Computed values

[PBEsol] TiCuAl₃ [P3m1]: density of states within about 0.4 eV of the Fermi energy = 0.582 states/eV per atom
[r2SCAN] RhCo5Al6 [P4/mmm], Sn substituting for Al (site 1 of 3), 1 in 24 (remark: doubtful): spin polarization ratio near the Fermi energy = 12.33 %, total spin magnetic moment of the cell = 1.097 μB, maximum spin magnetic moment on a single atom = 0.707 μB
[HSE06] Sc₅GeTe₅ [C2/m], (1 0 0)-oriented surface, 12.1 Å film (remark: doubtful: it includes the strain energy of another functional's geometry): γ_surf = 0.96 J/m²
[HSE06+D3(BJ)] GaS2 [P-1], Cd substituting for Ga, 1 in 12: calculated widest DOS gap near the Fermi level EF = 1.264 eV, calculated occupied-unoccupied gap = 0.758 eV, total spin magnetic moment of the cell = 1 μB, maximum spin magnetic moment on a single atom = 0.234 μB